According to r2SCAN, rhombohedral AgYS$_2$ (space group R$\bar{3}$m, rhombohedral) has a crystal density of 5.05 g/cm3, an E$_{compound}$ − E$_{competing}$ phases of 35 meV per atom and an atomization energy per atom of 4.76 eV/atom.
At the r2SCAN+rVV10 level, cubic AcPtBi (space group F$\bar{4}$3m, cubic) shows a crystal density of 11.78 g/cm3, an atomization energy per atom of 5.22 eV/atom and a density of states at the Fermi energy of 0.016 per eV per atom.
According to r2SCAN, LaHg2 (space group P6/mmm) (no spin) has a crystal density of 11.26 g/cm3, an atomization energy per atom of 2.20 eV/atom and a density of states at the Fermi energy of 0.78 per eV per atom.
At the r2SCAN level, AuFe3N (space group Pm-3m, No. 221) shows a crystal density of 10.75 g/cm3, an E$_{compound}$ − E$_{competing}$ phases of -13 meV per atom, an atomization energy per atom of 4.53 eV/atom and a density of states at the Fermi energy of 0.48 per eV per atom.
According to r2SCAN+rVV10, monoclinic LuAgTe$_2$ (space group P2$_1$/m, monoclinic) has a crystal density of 7.59 g/cm3, an E$_{compound}$ − E$_{competing}$ phases of 28 meV per atom and an atomization energy per atom of 4.14 eV/atom. When LuAgTe2 (trigonal, CuScS2 type, P3m1) is measured, the density is 8.06 g/cm³ (X-ray).
According to r2SCAN, monoclinic Na$_2$MoPdAs$_2$ (space group P2$_1$/m, monoclinic) has a crystal density of 5.56 g/cm3, an atomization energy per atom of 3.40 eV/atom and a density of states at the Fermi energy of 0.406 per eV per atom.
According to r2SCAN, hexagonal CsVBr$_3$ (space group P6$_3$/mmc, hexagonal) has a crystal density of 4.38 g/cm3, an E$_{compound}$ − E$_{competing}$ phases of -74 meV per atom and an atomization energy per atom of 3.53 eV/atom.
At the r2SCAN+U level, tetragonal Li$_2$NiTiO$_4$ (space group I4/mmm, tetragonal) shows a crystal density of 4.50 g/cm3.
At the r2SCAN+rVV10 level, monoclinic Mn$_3$(NH$_3$)Se$_3$ (space group P2$_1$/m, monoclinic) shows a crystal density of 3.90 g/cm3, an E$_{compound}$ − E$_{competing}$ phases of 22 meV per atom and an atomization energy per atom of 3.71 eV/atom.
At the r2SCAN level, orthorhombic LaAg (space group Pnma, orthorhombic) shows a crystal density of 7.15 g/cm3, an atomization energy per atom of 3.67 eV/atom and a density of states at the Fermi energy of 0.62 per eV per atom.
At the r2SCAN level, tetragonal NaZn$_2$InSn (space group P4/nmm, tetragonal) shows a crystal density of 5.62 g/cm3, an atomization energy per atom of 2.01 eV/atom and a density of states at the Fermi energy of 0.27 per eV per atom.
According to r2SCAN+U+rVV10, Cs2TiVCl6 (space group P-3m1) has a crystal density of 3.48 g/cm3 and an E$_{compound}$ − E$_{competing}$ phases of 13 meV per atom.